Within rev-vdW-DF2, an ordered monolayer of the thiol C11H25NS (R-SH → RS* + ½ H2, R = 11-aminoundecyl) on (111) face of bare nickel (packing density 5.5 molecules/nm², 2 per supercell) is found to have a N<sub>gauche</sub> in the tails of 0 per cell, a number of adsorbate–surface bonds averaged over the molecules of 3 per molecule and an average S–Ni bond length (molecule–surface) of 2.28 Å.